Calculated properties

| Compound | Symmetry | Theory | Bulk modulus [GPa] |
|---|---|---|---|
| Sr₂TaVO₆ | I4/m | r2SCAN+U | 173 |
| SiS2 | P21/c | r2SCAN+D4 | 18 |
| Mg6VO8 | Fm-3m | r2SCAN+U | 150 |
| Ba₂GdReO₆ | Fm3̄m | DFT-r2SCAN | 149 |
| Pr₂Pt₄Al₃ | Cmce | DFT-r2SCAN | 131 |
| PrSeBr | P2₁/c | r2SCAN+rVV10 | 37 |
| ordered Zr₀.₅Ti₀.₅As | P6₃mc | DFT-r2SCAN | 126 |
| Cu₃TaTeSe₂S | Cm | r2SCAN+rVV10 | 43 |
| NH₄Cu(HSeO₃)₂Cl | Pnma | r2SCAN+U | 35 |
| LiTaF₆ | R3̄ | r2SCAN+D4 | 16 |
| Li₅Sr₂Al₅ | P6̄m2 | r2SCAN+rVV10 | 34 |
| Ba2CaOsO6 | Fm-3m | DFT-r2SCAN | 125 |